Computed values

gaseous Ti(CH2Ph)Cl3⁻, doublet, anion of: (benzyl)trichlorotitanium | ωB97X-D3(BJ) | minimum Cl atomic spin population (Hirshfeld): 0.02 | highest chlorine atomic spin population (Hirshfeld): 0.03
gaseous Nb(iPr)Cl4⁻, doublet, anion of: tetrachloro(isopropyl)niobium | ωB97X-D3(BJ) | minimum Cl atomic spin population (Hirshfeld): 0.00 | highest chlorine atomic spin population (Hirshfeld): 0.06